Simulation summary

Crystal  Space group  Functional  B NQCC (absolute value) [MHz]  Maximum boron nuclear quadrupole resonance (NQR) frequency [MHz]
Pb6MoO6(BO3)2  Cmcm  r²SCAN+rVV10  2.61  1.31